Simulation summary

BeCdSi2P4 (space group I-4, tetragonal)
functional: HSE
net magnetization: 0.00 μB per atom

Li3CrV2O6 (space group C2/m, monoclinic)
functional: r²SCAN+U
formation energy from the elements: -2.46 eV per atom

MnRuSb6 (space group C2/m, monoclinic)
functional: r²SCAN
remark: the magnetic order is undecided
net magnetization: 0.38 μB per atom

TiTaSbO6 (space group Cc, monoclinic)
functional: r²SCAN+U
shear modulus: 69 GPa
elastic modulus: 174 GPa

AgV2O6 (space group P-1)
functional: HSE
formation energy from the elements: -1.84 eV per atom

Rb3GaO3 (space group C2/m, monoclinic)
functional: r²SCAN
density: 4.42 g/cm³
ΔE vs. competing phases: -30 meV atom⁻¹
cohesive energy per atom: 3.65 eV per atom

Sc4MgAg3 (space group Pmmm)
functional: r²SCAN
γ (most stable face and termination): 0.83 J/m²
electron work function for the energetically most favorable surface orientation and termination: 3.78 eV

Pd4CuGa (space group C2/m, monoclinic), (310)-oriented surface
functional: r²SCAN
adsorption energy E_ads of H at the r2SCAN level: -0.54 eV
DFT-r2SCAN CO adsorption energy: -1.76 eV
ΔE(H*) − ΔE(CO*) computed with r2SCAN: 1.22 eV

MgIn2GeN4 (space group I-42m, tetragonal)
functional: HSE
formation energy from the elements: -0.24 eV per atom

Li2CdSnSe4 (space group I-42m, tetragonal)
functional: r²SCAN+rVV10
remark: with most of the surface rearranged
Wulff shape elongation: 1
flatness of the Wulff construction: 1.19
percentage of total facet area from the dominant form in the equilibrium morphology: 30 %
surface energy weighted by Wulff facet area fractions: 0.59 J/m²
energy of formation of a 5 nm nanocrystal: -0.794 eV per atom
degree of sphericity of the equilibrium crystal habit: 0.95

SrCu2O4 (space group I41/a, tetragonal)
functional: r²SCAN+rVV10
density: 5.59 g/cm³
ΔE vs. competing phases: -98 meV atom⁻¹
cohesive energy per atom: 4.60 eV per atom

Er2CuSb4 (space group P-4m2, tetragonal), (001)-oriented surface
functional: the study of adsorption in the RPA (on RPBE's orbitals and structures)
E_top − E_other for CO (RPA, most favorable other site): -0.12 eV

Pt2CuH2 (space group I4/mmm, tetragonal)
functional: r²SCAN
formation energy from the elements: 0.05 eV per atom

ScSbTe3 (space group R3m, rhombohedral)
functional: r²SCAN+rVV10
compression modulus: 33 GPa

NbTe16Se7O56 (space group Cm, monoclinic)
functional: HSE06+D3
formation energy from the elements: -0.88 eV per atom

LaAgSi2 (space group Cmcm, orthorhombic), (150)-oriented surface
functional: GGA-PBEsol
specific surface energy: 1.13 J/m²

Zr3VFe8 (space group P3m1)
functional: r²SCAN
atomic volume: 14.5 A^3/atom

RuCu2Zn5 (space group I4/mmm), (114) surface
functional: r²SCAN
specific surface energy: 1.32 J/m²

AlSe (space group R-3m, rhombohedral)
functional: HSE
calculated min. direct gap: 2.70 eV

NiVTe2 (space group P-3m1, trigonal)
functional: r²SCAN
net magnetization: 0.00 μB per atom

tetragonal SiS2
functional: the study of doping limits (r²SCAN, against HSE06's band edges)
upper limit of the Fermi level under n-type doping, measured down from the CBM: 0.00 eV
p-type Fermi-level pinning energy above the valence-band maximum: -0.14 eV
max(n-type doping limit below CBM, p-type doping limit above VBM): 0.00 eV

V2Ru (space group I4/mmm, tetragonal)
functional: r²SCAN
compression modulus: 253 GPa

Mg2CdS3 (space group Cmc21), (100) surface
functional: r²SCAN
specific surface energy: 0.55 J/m²

Ag16Zn8MoSi7O32 (space group P1, triclinic)
functional: r²SCAN
density: 5.95 g/cm³
ΔE vs. competing phases: 64 meV atom⁻¹
cohesive energy per atom: 4.46 eV per atom
density of states at the Fermi energy: 0.09 per eV per atom

Co2Ni4Cu (space group R-3m, rhombohedral)
functional: r²SCAN
remark: the magnetic order is undecided
maximum atomic magnetic moment μ_max: 2.00 μB
spontaneous magnetization: 1.01 T
modulus of the electron spin polarization P(EF): 69 %
energy by which FM order is favored over the best competing order: 1 meV per magnetic atom

TlPd2Te3 (space group P-3m1, trigonal)
functional: r²SCAN+rVV10
atomic volume: 26.2 A^3/atom

LiMgGaF6 (space group P42nm, tetragonal), gap: HSE06, wavelength: 589, thickness: 500
functional: r²SCAN+rVV10 with independent particles and HSE06's gap
polarization-dependent absorption edge shift: 0.42 eV
linear absorption coefficient at a wavelength of 589 nm: 0.00 per μm
theoretical maximum solar cell efficiency for a film 500 nm thick: 0.0 %
independent-particle electronic dielectric constant: 2.01
Abbe number: 118.7

Ba3ZnSb2O9 (space group P63/mmc, hexagonal)
functional: HSE06 with spin-orbit coupling where it matters, at 300 K
electron density-of-states effective mass (HSE06): 0.32 m0

KNbSBr4 (space group C2)
functional: HSE06+D3
net magnetization: 0.00 μB per atom

V2Cu3Sb4 (space group P63/mmc, hexagonal), (11-20)-oriented surface
functional: r²SCAN
specific surface energy: 0.84 J/m²

β-PdZn (space group P4/mmm, tetragonal), (211)-oriented surface
functional: r²SCAN
specific surface energy: 1.58 J/m²

LaY7Cr8Te8O48 (space group P-1, triclinic), (0001)-oriented surface
functional: r²SCAN+U
specific surface energy: 1.51 J/m²